DFT results

bare (100) face of TiN, Co(CO)3(NO) adsorbed on a full inhibitor layer of butanethiol (bound by BuSH → C4H9S* + ½ H2; 5.6 per nm²), at a gas pressure of 10 Pa, in a 1.78 nm² simulation cell | transition-state theory on r2SCAN+rVV10 (remark: not checked against measurements; its electronic state is in doubt; the reference layer relaxed to a lower form; with estimated vibrations) | log₁₀ of the equilibrium fractional surface coverage of the undissociated molecule at 250 °C, reactions excluded: -11.0
clean Cu(111), reaction Si2Cl6 → Si(SiCl3)Cl2* + Cl* at a full inhibitor layer of aniline (bound by aniline → C6H6N* + ½ H2; 5.4 per nm²), less one molecule per cell,, 1.48 nm² surface unit cell | r2SCAN+rVV10 | q_Bader of the reacting Cu atom at the transition state: 0.02 e | q_Bader of the reacting Si atom at the transition state: 2.33 e | q_Bader of the reacting Cl atom at the transition state: -0.67 e
Mo(110) with a (2×1) overlayer of 0.5 ML O in threefold hollow sites, reaction Ru(tmm)(CO)3 → Ru(tmm)(CO)2* + CO* (Ru(tmm)(CO)3 = tricarbonyl(trimethylenemethane)ruthenium) at a full inhibitor layer of (dimethylamino)trimethylsilane (bound by SiMe3(NMe2) → SiC3H9* + C2H6N*; 1.1 per nm²), less one molecule per cell,, at a gas pressure of 10 Pa, in a 1.82 nm² simulation cell | transition-state theory on r2SCAN+rVV10 (remark: not checked against measurements; with estimated vibrations) | log10 of the first-order pre-exponential factor for reaction of the adsorbed species in s⁻¹ at 250 °C: 12.4 | log10 k_fwd (k_fwd in s⁻¹, adsorbed reactant) at 250 °C: 13.0 | log10(k_−1/s⁻¹) for the reverse step at 250 °C: 10.2 | log10 of the site-normalised forward rate (s⁻¹) at 250 °C, reverse step neglected: 4.2
Ge(100)-(2×1), with one H on each dimer atom versus amorphous SiO2 with 4.1 OH per nm², initial uptake of RuO4 with no inhibitor, precursor at 10 Pa | transition-state theory on HSE06-D3(BJ)//r2SCAN+rVV10 (no better than guessing on published processes) (remark: r2SCAN+rVV10 missed its lab check on sticking probabilities; first steps on ideal surfaces, not a film's selectivity; one patch of a glass that a learned potential made; the limits are for a further step that takes 1 s or no time; the slab has a lower form; this approach missed its lab check on selectivity) | lower bound for the base-10 logarithm of the ratio of uptake rates on H-passivated Ge versus SiO2 at 150 °C: 13.3 | lower bound for the base-10 logarithm of the ratio of uptake rates on H-passivated Ge versus SiO2 at 250 °C: 11.6 | lower bound for the base-10 logarithm of the ratio of uptake rates on H-passivated Ge versus SiO2 at 350 °C: 10.3 | upper bound on log₁₀[r_uptake(H-terminated Ge)/r_uptake(SiO2)] at T = 150 °C: 25.0 | upper bound on log₁₀[r_uptake(H-terminated Ge)/r_uptake(SiO2)] at T = 250 °C: 23.3 | upper bound on log₁₀[r_uptake(H-terminated Ge)/r_uptake(SiO2)] at T = 350 °C: 22.0
a-HfO2 with a surface OH coverage of 6.7 per nm², H2O adsorbed on a full inhibitor layer of aniline (bound by aniline + OH* → C6H6N* + H2O; 4.2 per nm²), at a gas pressure of 10 Pa, in a 1.19 nm² simulation cell | transition-state theory on rev-vdW-DF2//r2SCAN+rVV10 (remark: r2SCAN+rVV10 missed its lab check on layers' densities and losses; one patch of a glass that a learned potential made) | log₁₀ of the equilibrium fractional surface coverage of the undissociated molecule at 250 °C, reactions excluded: -4.0
β-Si3N4(0001) with 6.0 OH and 6.0 NH per nm², carrying the product of O-H* + RuCpEt(CO)2 → O-Ru(C5H5)(CO)2* + C2H6, H2 adsorbed, 1.50 nm² surface unit cell | ωB97M-V//r2SCAN+rVV10 (remark: not checked against measurements; the slab has a lower form) | adsorption energy for molecular (undissociated) adsorption, negative if favorable: -0.10 eV
a-SiO2 with a surface OH coverage of 4.1 per nm², reaction O-H* + NiCp2 → O-Ni(C5H5)* + CpH (NiCp2 = bis(cyclopentadienyl)nickel) at a full inhibitor layer of (dimethylamino)trimethylsilane (bound by SiMe3(NMe2) + H* → SiC3H9* + C2H7N; 2.8 per nm²), at a gas pressure of 10 Pa, in a 1.45 nm² simulation cell | transition-state theory on optB88-vdW//r2SCAN+rVV10 (remark: not checked against measurements; one patch of a glass that a learned potential made; the slab has a lower form; with estimated vibrations) | activation energy for reaction out of the adsorbed state from the Arrhenius equation at 250 °C: 2.64 eV | log10 k_fwd (k_fwd in s⁻¹, adsorbed reactant) at 250 °C: -13.1 | log10(k_−1/s⁻¹) for the reverse step at 250 °C: 4.6 | decadic logarithm of the reaction probability per incident molecule at 250 °C: -23.2
AlN(0001), with NH2 on three in four of the top Al atoms and NH3 on the rest, carrying the product of Ru(chd)(CO)3 → Ru(chd)(CO)2* + CO, reaction Ru(chd)(CO)2* + H2 → Ru(chd)(CO)2(H2) (which leaves the surface), at a gas pressure of 10 Pa, in a 1.00 nm² simulation cell | transition-state theory on r2SCAN+rVV10 (remark: not checked against measurements; a barrierless path may exist; the polar slab has an unscreened field; the surface rearranged as it relaxed) | activation energy for reaction out of the adsorbed state from the Arrhenius equation at 250 °C: 0.51 eV | log10 of the first-order pre-exponential factor for reaction of the adsorbed species in s⁻¹ at 250 °C: 15.4 | log10 k_fwd (k_fwd in s⁻¹, adsorbed reactant) at 250 °C: 10.5 | log10(k_−1/s⁻¹) for the reverse step at 250 °C: 11.5 | decadic logarithm of the reaction probability per incident molecule at 250 °C: -2.3
a-Ta2O5 with a surface OH coverage of 4.7 per nm², reaction O-H* + SiMe3(NMe2) → O-SiMe3* + HNMe2 (SiMe3(NMe2) = (dimethylamino)trimethylsilane), at a gas pressure of 10 Pa, in a 1.27 nm² simulation cell | transition-state theory on r2SCAN+rVV10 (remark: not checked against measurements; one patch of a glass that a learned potential made; the slab has a lower form) | kB T² d ln k_des/dT for the gaseous product at 250 °C: 0.38 eV | log10 of the pre-exponential factor for product desorption in s⁻¹ at 250 °C: 16.0
clean W(110), reaction Hf(MeCp)2Me(OMe) → Hf(MeCp)2(OMe)* + Me* (Hf(MeCp)2Me(OMe) = methoxo(methyl)bis(methylcyclopentadienyl)hafnium) at a full inhibitor layer of aniline (bound by aniline → C6H6N* + ½ H2; 2.7 per nm²), less one molecule per cell,, 1.48 nm² surface unit cell | r2SCAN+rVV10 (remark: an unconfirmed saddle) | q_Bader of the reacting W atom at the transition state: 0.32 e | q_Bader of the reacting Hf atom at the transition state: 2.13 e | q_Bader of the reacting C atom at the transition state: -0.62 e
a-Al2O3 surface covered with fluorine at 7.2 atoms/nm², reaction Ru(tmm)(CO)3 → Ru(tmm)(CO)2* + CO (Ru(tmm)(CO)3 = tricarbonyl(trimethylenemethane)ruthenium) at a full inhibitor layer of (dimethylamino)trimethylsilane (bound by SiMe3(NMe2) → SiMe3(NMe2)*; 0.9 per nm²), at a gas pressure of 10 Pa, in a 1.11 nm² simulation cell | transition-state theory on ωB97M-V//r2SCAN+rVV10 (remark: not checked against measurements; one patch of a glass that a learned potential made; the slab has a lower form; with estimated vibrations) | activation energy for reaction out of the adsorbed state from the Arrhenius equation at 250 °C: 1.64 eV | log10 k_fwd (k_fwd in s⁻¹, adsorbed reactant) at 250 °C: -1.9 | log10(k_−1/s⁻¹) for the reverse step at 250 °C: 12.1 | decadic logarithm of the reaction probability per incident molecule at 250 °C: -11.5
clean Ru(0001), bis(ethylcyclopentadienyl)ruthenium adsorbed on a full inhibitor layer of (dimethylamino)dimethyl(3,3,3-trifluoropropyl)silane (bound by SiMe2(C2H4CF3)(NMe2) → SiC7H15NF3* + ½ H2; 1.9 per nm²), less one molecule per cell,, 1.57 nm² surface unit cell | transition-state theory on optB88-vdW//r2SCAN+rVV10 (remark: not checked against measurements; with estimated vibrations) | Arrhenius desorption activation energy of the intact molecule at 250 °C: 1.83 eV | lg(k_des/s⁻¹), molecular desorption, T = 150 °C: -3.4 | lg(k_des/s⁻¹), molecular desorption, T = 250 °C: 0.8 | lg(k_des/s⁻¹), molecular desorption, T = 350 °C: 3.6
p(2×2) asymmetric-dimer structure of clean Ge(100), reaction Si3H8 → SiH(SiH3)2* + H*, at a gas pressure of 10 Pa, in a 1.28 nm² simulation cell | transition-state theory on optB88-vdW//r2SCAN+rVV10 (remark: r2SCAN+rVV10 missed its lab check on sticking probabilities; a lower path may exist) | activation energy for reaction out of the adsorbed state from the Arrhenius equation at 250 °C: 0.53 eV | log10 k_fwd (k_fwd in s⁻¹, adsorbed reactant) at 250 °C: 8.1 | log10(k_−1/s⁻¹) for the reverse step at 250 °C: -2.9 | decadic logarithm of the reaction probability per incident molecule at 250 °C: -4.2
native oxide of Co metal (wurtzite CoO(0001) model, 5.7 bridging OH groups per nm²), reaction [C6H6N]* + MoO2Cl2 → Cl* + [C6H6N]MoO2Cl at a full inhibitor layer of aniline (bound by aniline + OH* → C6H6N* + H2O; 3.6 per nm²), less one molecule per cell,, 1.40 nm² surface unit cell | rev-vdW-DF2//r2SCAN+rVV10 (remark: not checked against measurements; this method nearly closes the oxide's gap) | ΔEr for forming the adsorbed products from the non-interacting reactants: -1.65 eV
bare NiSi(010) surface, indexed in Pnma with b as the shortest axis, reaction Hf(NMe2)4 → Hf(NMe2)3* + NMe2* (Hf(NMe2)4 = tetrakis(dimethylamido)hafnium) at a full inhibitor layer of aniline (bound by aniline → C6H6N* + H*; 2.7 per nm²), at a gas pressure of 10 Pa, in a 1.13 nm² simulation cell | transition-state theory on optB88-vdW//r2SCAN+rVV10 (remark: not checked against measurements; from a constrained structure, not a true saddle; the product can fall back, so it assumes a further step that takes 1 s; the slab has a lower form; with estimated vibrations) | log10 of the site-normalised net rate (s⁻¹) at 150 °C, parallel reactions not considered: -36.1 | log10 of the site-normalised net rate (s⁻¹) at 250 °C, parallel reactions not considered: -33.1 | log10 of the site-normalised net rate (s⁻¹) at 350 °C, parallel reactions not considered: -31.1
disordered RuO2 layer on Ru(0001), with 3.8 OH per nm² (a model of ruthenium's native oxide), tetrakis(dimethylamido)hafnium adsorbed on a full inhibitor layer of bis(dimethylamino)dimethylsilane (bound by SiMe2(NMe2)2 + H* → SiC4H12N* + C2H7N; 1.9 per nm²), at a gas pressure of 10 Pa, in a 1.57 nm² simulation cell | transition-state theory on r2SCAN+rVV10 (remark: not checked against measurements; a surface atom is drawn up, over an unknown barrier; one patch of a glass that a learned potential made; with estimated vibrations) | log₁₀ of the equilibrium fractional surface coverage of the undissociated molecule at 250 °C, reactions excluded: -8.3
amorphous WO3 with 4.1 OH per nm² (a model of tungsten's native oxide), carrying the product of Mo(PhEt)2 → Mo(PhEt)* + PhEt, reaction Mo(PhEt)* + H2 → MoH(PhEt)* + H* (with that H on an atom that held the fragment), 1.46 nm² surface unit cell | rev-vdW-DF2//r2SCAN+rVV10 (remark: not checked against measurements; one patch of a glass that a learned potential made; the path runs on past a lower product; the precursor's own reaction is doubtful) | ΔEr for forming the adsorbed products from the non-interacting reactants: 0.05 eV
clean distorted cubic-phase TaN(100), reaction Mo(PhEt)2 → C16H19Mo* + H* (by C-H scission, with the H going to the surface's N; Mo(PhEt)2 = bis(ethylbenzene)molybdenum), 1.54 nm² surface unit cell | RPBE//r2SCAN+rVV10 (remark: r2SCAN+rVV10 missed its lab check on barriers; a higher saddle may lie on the way; a structure isn't fully relaxed; its electronic state is in doubt; the adsorbed molecule has a nearly broken bond; the ideal slab's distortion is peculiar to this cell) | transition-state energy relative to the adsorbed state: 0.55 eV
H-terminated 4H-SiC(0001) (one H per surface Si atom), reaction Si-H* + Hf(MeCp)2Me(OMe) → Si-Hf(MeCp)2(OMe)* + CH4 (Hf(MeCp)2Me(OMe) = methoxo(methyl)bis(methylcyclopentadienyl)hafnium), 0.98 nm² surface unit cell | optB88-vdW//r2SCAN+rVV10 (remark: not checked against measurements; on the hexagonally stacked one of this polytype's two terraces) | ΔEr for forming the adsorbed products from the non-interacting reactants: -0.20 eV | ΔE_rxn (separated reactants → separated products): 0.06 eV | by-product desorption energy: 0.26 eV
clean CoSi2(111) surface with Si-Co-Si trilayer termination, reaction [C6H6N]* + Ru(tmm)(CO)3 → [C6H6N]Ru(tmm)(CO)2* + CO (Ru(tmm)(CO)3 = tricarbonyl(trimethylenemethane)ruthenium) at a full inhibitor layer of aniline (bound by aniline → C6H6N* + H*; 3.6 per nm²), less one molecule per cell,, at a gas pressure of 10 Pa, in a 1.10 nm² simulation cell | transition-state theory on optB88-vdW//r2SCAN+rVV10 (remark: not checked against measurements; a lower path may exist; from a constrained structure, not a true saddle; with estimated vibrations) | log10(k_−1/s⁻¹) for the reverse step at 250 °C: -3.7 | decadic logarithm of the reaction probability per incident molecule at 250 °C: -20.8
clean Pt(111), tetraisopropoxohafnium adsorbed, 1.67 nm² surface unit cell | RPBE//r2SCAN+rVV10 (remark: not checked against measurements; its electronic state is in doubt) | adsorption energy for molecular (undissociated) adsorption, negative if favorable: 1.13 eV